orthorhombic lanthanum uranium tungsten boride (LaUW2B8) (No. 38) | AM05 (remark: doubtful: it includes the strain energy of another functional's geometry) | mixing enthalpy with respect to Cmmm UWB4 and Cmmm LaWB4: 21.30 meV/atom